DFT results

crystal & space group & system & functional & lowest Γ-point phonon frequency excluding acoustic modes (imaginary reported as negative) [cm-1] \\
\hline
monoclinic Ag$_2$SiSe$_3$ & P2$_1$/c, no. 14 & - & HSE06 & 23.91 \\
rhombohedral TiSnPtS$_6$ & R3, no. 146 & ε$_{biax}$ = -1.2% in the (0001) plane & HSE06+D3(BJ) & -68.65 \\